{"formula": "a-InGaO (In:Ga = 2:1)", "case": "In atom (bonded to 5 O; 3.65 Å from the defect) at interstitial H (charge -1; as a hydroxyl; nearest metals In at 2.8 Å, In at 2.9 Å, Ga at 2.9 Å, In at 3.0 Å and In at 3.1 Å)", "xc": "HSE06 on r²SCAN geometries", "remark": "such values missed their lab check, which had only other elements; a learned potential made the glass; metals trap two of the electrons, and in HSE06 such forms are almost never as stable as charge +1; includes a lasting rearrangement of the glass", "C_Q (e²qQ/h) of ¹¹⁵In [MHz]": 272}
{"formula": "amorphous In-Ga-Zn oxide (In:Ga:Zn = 3:2:1)", "case": "In atom (bonded to 4 O; to 5 O without the defect; 2.33 Å from the defect) at an O vacancy holding one H (charge +1; as H on metal; the missing O was bonded to 1 In, 1 Ga and 1 Zn; nearest metals Ga at 1.8 Å, Zn at 1.9 Å, In at 2.3 Å, Ga at 3.2 Å and Ga at 3.5 Å)", "xc": "HSE06 on r²SCAN geometries", "remark": "such values missed their lab check, which had only other elements; a learned potential made the glass", "C_Q (e²qQ/h) of ¹¹⁵In [MHz]": -221}
{"formula": "a-InZnO (In:Zn = 5:1)", "case": "In atom (bonded to 5 O; to 6 O without the defect; 2.26 Å from the defect) at an O vacancy (charge +2; the missing O was bonded to 3 In and 1 Zn; nearest metals Zn at 1.3 Å, In at 2.3 Å, In at 2.4 Å, In at 2.9 Å and Zn at 3.2 Å)", "xc": "LAK on r²SCAN geometries", "remark": "such values missed their lab check, which had only other elements; a learned potential made the glass; includes a lasting rearrangement of the glass", "C_Q (e²qQ/h) of ¹¹⁵In [MHz]": 193}
{"formula": "amorphous In-Zn oxide (In:Zn = 2:1)", "case": "In atom (bonded to 6 O; 3.72 Å from the defect) at interstitial H (charge +1; as a hydroxyl; nearest metals In at 2.6 Å, In at 2.6 Å, In at 2.9 Å, In at 3.4 Å and In at 3.5 Å)", "xc": "LAK on r²SCAN geometries", "remark": "such values missed their lab check, which had only other elements; a learned potential made the glass; the sign means little, as η is near 1", "C_Q (e²qQ/h) of ¹¹⁵In [MHz]": -275}
{"formula": "amorphous form of In2O3", "case": "In atom (bonded to 6 O at 2.09 to 2.34 Å), defect-free, melt-quenched sample 7", "xc": "LAK on r²SCAN geometries", "remark": "such values missed their lab check, which had only other elements; a learned potential made the glass", "C_Q (e²qQ/h) of ¹¹⁵In [MHz]": -280}